DFT results

compound	system	theory	length of the new Zn-F bond in the product [Å]
bare zinc-blende ZnS(110)	etch step *ZnF + HF(g) → *ZnF-F + H (on 1 S) (HF splitting its H-F bond; once the site has reacted with 1 HF), 1.22 nm² cell	r²SCAN+rVV10	1.82